{"compound": "rhombohedral LaTiO3 (lanthanum titanium oxide)", "space_group": "R-3c", "system": "substitutional chlorine impurity at the oxygen site, 1 in 18", "method": "LDA+U", "electronic density of states near the Fermi level (within about 0.4 eV) [states/eV per atom]": 0.525}
{"compound": "monoclinic CdZn4SeTe4", "space_group": "Cm", "system": "neutral cadmium-on-tellurium antisite defect (site 4 of 4), 30-atom cell, from the pure elements", "method": "SevenNet-l3i5 (machine-learned potential)", "formation energy [eV]": 2.23}
{"compound": "monoclinic BeCdHgTe3 (beryllium cadmium mercury telluride)", "space_group": "Cm", "system": "neutral beryllium vacancy defect, 36-atom cell", "method": "r2SCAN", "mean outward NN displacement Δr around the defect [Å]": -0.029, "maximum change in position of a host atom [Å]": 0.204}
{"compound": "RbTl2NbSe4", "space_group": "I-42m", "method": "PBEsol", "median optical transition energy [eV]": 3.960}